Calculated properties

| crystal | space group | case | method | remark | result |
|---|---|---|---|---|---|
| CaZnAl | - | (100)-oriented slab, roughly 9 angstroms thick, using the ordered phase's crystallographic axes, outermost aluminum atoms replaced by indium | DFT-HSE06 | - | WF 3.78 eV |
| Ti<sub>5</sub>CuAl<sub>4</sub> | P4/mmm | neutral Cu-on-Ti antisite defect (site 2 of 3), simulation box of 40 atoms | GAM | - | average DOS within approximately ±0.4 eV of the Fermi level 0.915 states/eV per atom |
| TaPd<sub>2</sub>Au | Fmmm | - | HSE12s | - | calculated energy band gap 0.00 eV |
| RbKPtTe<sub>2</sub> | Imm2 | (100)-oriented surface, 10.0-Å-thick slab | DFT-PBEsol | doubtful | WF 3.50 eV |